At the HSE level, a slab model of the (11-20) surface of ordered Sc0.5In0.5N (~7 Å thick, outermost Sc replaced by Y) shows a valence band maximum below the vacuum level of 4.79 eV. According to LAK, Hf5CN4 (space group Immm) has a density of electronic states g(E) within roughly 0.4 eV on either side of the Fermi level of 0.258 states/eV per atom. At the GGA-PBEsol level, Zr substituting for Sc (next to 1 Cu, 3 Ir and 4 Zn) in Sc4IrCuZn2 (space group R-3m) (1 in 16) (remark: doubtful: the average over energy may be far from the value at the Fermi level itself, and can even change the other way) shows a density of electronic states g(E) within roughly 0.4 eV on either side of the Fermi level of 0.671 states/eV per atom. At the PET-OMAD-S (machine-learned potential) level, Zr-site Sc (next to 3 C and 3 N) in Zr2Hf2CN3 (space group R3m) (1 out of 8) shows an energy of substitution of 0.00 eV. At the PBEsol+D3 level, a 2D sheet of ordered Sn1.5Ge1.5H (outermost H replaced by Br) shows a WF of 5.50 eV. According to GGA-PBEsol, CsCl-type RhY(110) surface (9.6 Å thick film) has a WF of 3.63 eV. According to MACE-MPA-0 (machine-learned potential), the (10-10) surface of hcp Zn (space group P63/mmc) (6.8 Å film) has an E_surf of 0.56 J m⁻². Experiment gives Zn (P63/mmc) a mean surface energy of 0.83 J/m² (at melting point). According to r²SCAN+rVV10, TiAl (space group P4/nmm) has a density of electronic states g(E) within roughly 0.2 eV on either side of the Fermi level of 0.912 states/eV per atom and an average vF of 2.585 10⁵ m/s.